First-principles data

compound; symmetry; functional; bulk modulus K [GPa]
ZrHfCN; P3m1, trigonal; DFT (PBEsol); 256
Hf4SiGe3; Pm-3m, cubic; DFT (PBEsol); 127